Simulation summary

DFT (PBEsol) run on InAl3As3Sb in Cm, (010) surface, 6.3 Å film finished: surface energy = 0.71 J m-2
DFT-LDA run on AgLaMgSi₂(1 0 0) surface in I4̄m2, 6.4-Å-thick slab (remark: doubtful: it includes the strain energy of another functional's geometry) finished: surface energy = 1.37 J m-2
HISS run on C₅MoTa₂Zr₂(0 1 0) surface in Imm2, 6.8-Å-thick slab (remark: doubtful: it includes the strain energy of another functional's geometry) finished: surface energy = 1.60 J m-2
r2SCAN meta-GGA run on CrMnAl2 in P4mm, (110) surface, 10.2 Å film finished: surface energy = 2.05 J m-2
r2SCAN meta-GGA run on AgBiMg(0 0 1) surface in P4/nmm, 20.6-Å-thick slab finished: surface energy = 0.30 J m-2
HSE06 hybrid DFT run on HfN₄Zr₃(1 1 0) surface in P4/mmm, 11.4-Å-thick slab (remark: doubtful: it includes the strain energy of another functional's geometry) finished: surface energy = 1.51 J m-2
MS1 run on Al₂CoFe(1 1 0) surface in Fm3̄m, 10.0-Å-thick slab (remark: doubtful: it includes the strain energy of another functional's geometry) finished: surface energy = 2.45 J m-2
r2SCAN meta-GGA run on CuGeSc(101̄0) surface in P6̄2m, 11.1-Å-thick slab finished: surface energy = 1.78 J m-2